Simulation summary

According to MACE-MPA-0 (machine-learned potential), barium strontium copper oxide (BaSrCuO₃) (Pmmm) (superlattice, 1/1 stacking) has a Voigt–Reuss–Hill shear modulus of 45.95 GPa, a polycrystalline Young's modulus (Hill) of 117.5 GPa, a VRH Poisson's ratio of 0.279, an isotropic aggregate VP of 5.124 km s⁻¹, a polycrystalline shear wave velocity of 2.839 km s⁻¹ and a Debye temperature derived from elastic moduli of 371.1 K.